Crystal & Case & Theory & Remark & Adsorption energy, defined as E(adsorbate/surface) − E(surface) − E(free adsorbate) [eV] \\
\hline
CH3F adsorbed on α-quartz SiO2(0001) with 9.7 geminal silanols per nm² & coverage 0.70 per nm², intact & RPBE-D3//r2SCAN+rVV10 & the same calculation in r2SCAN+rVV10 missed its lab check & -0.20 \\